Simulation summary

r2SCAN+rVV10 predicts that Mo3Hg2I7Br (P-1, no. 2) has a bulk modulus of 15 GPa.
r2SCAN+rVV10 predicts that IrPt4NiCu4Te11I4 (C2/m, no. 12) has a bulk modulus of 38 GPa.
r2SCAN gives MoTa2C3 (P63/mmc, no. 194) a bulk modulus of 343 GPa.
r2SCAN gives Th5Si4 (P6/mmm, no. 191) a bulk modulus of 96 GPa.
PBEsol predicts that PtInSi4P3 (P1) has a bulk modulus of 107 GPa.
r2SCAN+U+rVV10 gives CsNi2SiO7As (R-3, no. 148) a bulk modulus of 83 GPa.
r2SCAN predicts that Fe4AlB6 (Cmmm) has a bulk modulus of 180 GPa.
r2SCAN+U predicts that Ta2Ti2Pd3O12 (C2/m, no. 12) has a bulk modulus of 236 GPa.